Calculated properties

1. the reaction H2* + F* → HF* + H* on Al/Ru-terminated RuAl(110): rev-vdW-DF2 (remark: DFT didn't follow the whole path; the saddle is mainly another motion than the bond's breaking) H···H distance in the TS, breaking bond 1.62 Å, forming H-F bond distance at the TS 0.97 Å, magnitude of the imaginary frequency at the transition state in the rigid-slab approximation 33 cm⁻¹, total net Bader charge of the adsorbed species in the TS geometry -0.36 e, ΔE_ZPE‡ for the forward reaction 0.05 eV
2. dissociation step H₂(a) → 2 H(a) over Mo(110) with an adlayer of 1.8 CH₂CHCHCH₂ per nm², 1.12 nm² cell: rev-vdW-DF2 (remark: the layer has a lower arrangement that the search missed) H···H distance in the TS, breaking bond 1.08 Å, magnitude of the imaginary frequency at the transition state in the rigid-slab approximation 836 cm⁻¹, total net Bader charge of the adsorbed species in the TS geometry -0.35 e, ΔE_ZPE‡ for the forward reaction -0.08 eV
3. the reaction H2* + F* → HF* + H* on Si-terminated HfSi(210) (axes b < c < a): rev-vdW-DF2 H···H distance in the TS, breaking bond 1.35 Å, forming H-F bond distance at the TS 1.04 Å, magnitude of the imaginary frequency at the transition state in the rigid-slab approximation 536 cm⁻¹, total net Bader charge of the adsorbed species in the TS geometry -0.67 e, ΔE_ZPE‡ for the forward reaction -0.06 eV